Calculations on LiTiCoGe in F-43m, #216 with r2SCAN shifted to the HSE06 gap yield an α<sub>direct</sub> at λ = 589 nm of 0.00 per μm and an ideal solar conversion efficiency of a 0.5 micron thick PV cell without phonon-assisted absorption of 11.6 %.

With r2SCAN shifted to the HSE06 gap, we obtain for TaNiGa in F-43m, #216 an α<sub>direct</sub> at λ = 589 nm of 57 per μm and an ideal solar conversion efficiency of a 0.5 micron thick PV cell without phonon-assisted absorption of 12.6 %.

Calculations on ZnRh2Se4 in Fd-3m with r2SCAN shifted to the HSE06 gap yield an α<sub>direct</sub> at λ = 589 nm of 21 per μm and an ideal solar conversion efficiency of a 0.5 micron thick PV cell without phonon-assisted absorption of 24.4 %.

Calculations on SrCaHgPb in F-43m, #216 with r2SCAN shifted to the HSE06 gap yield an α<sub>direct</sub> at λ = 589 nm of 72 per μm and an ideal solar conversion efficiency of a 0.5 micron thick PV cell without phonon-assisted absorption of 6.2 %.

With r2SCAN shifted to the HSE06 gap + spin-orbit coupling, we obtain for K4CaU3S12 in Im-3m an α<sub>direct</sub> at λ = 589 nm of 23 per μm and an ideal solar conversion efficiency of a 0.5 micron thick PV cell without phonon-assisted absorption of 29.6 %.

With r2SCAN+rVV10 shifted to the HSE06 gap, we obtain for Cs<sub>2</sub>HgTe in Fm-3m, #225 an α<sub>direct</sub> at λ = 589 nm of 0.00 per μm and an ideal solar conversion efficiency of a 0.5 micron thick PV cell without phonon-assisted absorption of 8.2 %.

Calculations on Ho3Au3Sb4 in I-43d with r2SCAN shifted to the HSE06 gap yield an α<sub>direct</sub> at λ = 589 nm of 76 per μm and an ideal solar conversion efficiency of a 0.5 micron thick PV cell without phonon-assisted absorption of 23.1 %.